CuMg2InSe4 (I-4, No. 82) by r2SCANh -> computed minimum vertical gap between the valence and conduction bands 1.85 eV, mass per unit volume 4.44 g cm⁻³, E_compound − E_competing phases 17 meV per atom
Ge2Te3 (C2, No. 5) by HSE06+D3 -> formation energy 0.00 eV atom⁻¹
RbThF5 (P21/c, No. 14) by PBE0 -> atomic volume 16.9 Å3/atom
SrCaLaBiO6 (Pc, No. 7), (010) slab by DFT (r2SCAN) -> ionisation energy 5.78 eV
Mg2Mn3O8 (R-3m, No. 166) by Boltzmann equation in r2SCAN+U (remark: without scattering by spins) -> lattice thermal conductivity anisotropy κ_max/κ_min at 300 K (r2SCAN+U) 1.62, lattice thermal conductivity κl along the lowest-conductivity direction, calculated with r²SCAN+U at 300 K 16.8 W/m·K, average lattice thermal conductivity at 300 K from the Boltzmann transport equation with r2SCAN+U 23.75 W/m·K
C15 CaPt2, (111) slab by DFT (r2SCAN) -> surface formation energy 1.40 J/m^2
Sc3SnO (P4/mbm, No. 127), temperature: 300 by PET-MAD, anharmonic (SCPH), on a structure that the potential relaxed and DFT didn't -> minimum static SCPH frequency in the supercell at 300 K with a machine-learning interatomic potential 59 cm⁻¹, static frequency of the softest cell-doubling mode at 300 K (SCPH, machine-learned potential) 84 cm⁻¹, anharmonicity measure σ including zero-point motion at 300 K from SCPH with a machine-learned potential 0.19, SCPH phonon free energy at 300 K using a machine learning interatomic potential -1.0 meV per atom, onset temperature of phonon stability (SCPH, ML potential) 0.0 K, anharmonicity measure σ^A at 300 K without zero-point motion (SCPH, machine-learned potential) 0.18
Fe8C (I4/mmm, No. 139) by DFT (r2SCAN) -> shear modulus μ 75 GPa, Young modulus 198 GPa
Hf3Al4C6 (R-3m, No. 166), (0001) slab by DFT (r2SCAN) -> surface formation energy 1.17 J/m^2
Fe6Zn2C (P4/mmm, No. 123) by DFT (r2SCAN) -> computed band gap 0.00 eV
cubic ZnIn2S4 (Fd-3m, No. 227) by DFT (r2SCAN) -> mass per unit volume 4.67 g cm⁻³, E_compound − E_competing phases 0 meV per atom, cohesion energy 3.40 eV atom⁻¹; vs expt.: density 4.74 g/cm³ (spinel, prepared at 40 kbar and 670 K, quenched)
Co3Ni7 (C2/m), (11-2) surface by DFT (r2SCAN) -> work function Φ 4.95 eV
SrPtO3 (Cmcm, No. 63) by hybrid DFT (HSE06) -> computed minimum vertical gap between the valence and conduction bands 2.89 eV, mass per unit volume 8.91 g cm⁻³, E_compound − E_competing phases 21 meV per atom
HfGe2 (Cmcm) by the Boltzmann equation for a metal (r2SCAN, scaled by Ziman's formula, with PBEsol's spin-orbit correction) -> Ziman resistivity ρe-ph at T = 77 K (r²SCAN plus SOC correction, if any) 4.54 μΩ cm
PaVO5 (Pbcm, No. 57) by r2SCAN+rVV10 -> mass per unit volume 6.44 g cm⁻³, E_compound − E_competing phases -19 meV per atom, cohesion energy 6.94 eV atom⁻¹
MgHgZn2S4 (I-42m), temperature: 300 by hybrid DFT (HSE06) -> largest principal value of the lattice thermal conductivity tensor at 300 K (HSE06, phonon BTE) 5.19 W/m·K, direction-averaged LTC in the isotopically pure limit at 300 K (phonon BTE at the HSE06 level) 5.02 W/m·K, 4ph share of the total scattering rate of heat-carrying phonons at 300 K (HSE06 phonon BTE) 20.4 %, phonon mean free path at 50% cumulative lattice thermal conductivity at 300 K (BTE, HSE06) 172.3 nm, phonon thermal conductivity along a at 300 K from the BTE with HSE06 force constants 5.19 W/m·K, κph,b (300 K, HSE06 BTE) 5.19 W/m·K
Mg2CdTe3 (Cc, No. 9) by r2SCAN+rVV10 -> r2SCAN phonon thermal conductivity in the a direction at 300 K from Boltzmann transport theory 4.65 W/m·K, lattice thermal cond. κ_latt ∥ b (T = 300 K, r2SCAN, Boltzmann eq.) 4.32 W/m·K, lattice thermal conductivity κL in the c direction at 300 K from the phonon BTE with the r2SCAN functional 4.68 W/m·K, phonon mean free path at 50% cumulative lattice thermal conductivity at 300 K (BTE, r2SCAN) 156.3 nm, isotopically pure average lattice thermal conductivity at 300 K (r2SCAN, BTE) 4.58 W/m·K, 4-phonon to total scattering rate ratio for heat-carrying modes (phonon BTE, r2SCAN, 300 K) 18.3 %
SrV2O5 (Pmmn, No. 59) by r2SCAN, Reuss's bound at 300 K -> BR (300 K, r2SCAN) 56.8 GPa
SrInCl3 (Cmcm, No. 63) by rev-vdW-DF2 -> magnetic moment 0.00 μB per atom
double perovskite Lu2NiMnO6 by r2SCAN+U -> phonon mean free path at 50% cumulative lattice thermal conductivity at 300 K (BTE, r2SCAN+U) 66.0 nm, four-phonon contribution to the total scattering rate of heat-carrying phonons at 300 K (BTE, r2SCAN+U) 9.4 %
V6CrSi (Pm-3, No. 200) by DFT (r2SCAN) -> magnetic moment 0.02 μB per atom
CaMgPd (Pnma, No. 62), (101) slab by RPBE -> E_ads(H) from RPBE -0.37 eV
Ti6O2N (P-31m) by r2SCAN+DMFT at 600 K with no U on the anions, paramagnetic, from the conductivity under 0.5 eV -> plasma energy ħω_p from σ1(ω) below 0.5 eV in dynamical mean-field theory 3.36 eV
ordered Ga0.2Al0.8Sb (I-4, No. 82), temperature: 300 by Boltzmann equation in r2SCAN+rVV10 -> isotropic average of the lattice thermal conductivity tensor at 300 K (Boltzmann transport, r2SCAN meta-GGA) 39.95 W/m·K, minimum over directions of the lattice thermal conductivity κl at 300 K from r2SCAN Boltzmann transport 38.66 W/m·K, lattice thermal conductivity anisotropy ratio κ_max/κ_min at 300 K (BTE, r2SCAN) 1.05, average frequency-normalised phonon linewidth at 300 K (Boltzmann transport, r2SCAN) 0.37 %, relative coherence contribution to the lattice thermal conductivity at 300 K (BTE, r2SCAN) 0.23 %